Computed values

formula, system, method, remark, base-10 logarithm of the uptake rate on Ru(0001) relative to SiO2 at 250 °C, base-10 logarithm of the uptake rate on Ru(0001) relative to SiO2 at 400 °C, base-10 logarithm of the uptake rate on Ru(0001) relative to SiO2 at 550 °C
clean Ru(0001) compared with amorphous SiO2 with an OH density of 4.1 nm⁻², "initial uptake of MoCl5 after the inhibitor 3-hexyne (100 Pa; a layer with a one-molecule gap in each cell wherever it stays), precursor gas at 10 Pa", transition-state theory on r²SCAN+rVV10 (no better than guessing on published processes), "this method missed its lab check on sticking probabilities; first steps on ideal surfaces, not a film's selectivity; one patch of a glass that a learned potential made; the slab has a lower form; this approach missed its lab check on selectivity; uptake on Ru(0001) may be too high; uptake on SiO2 may be too low", 1.0, 1.8, 2.2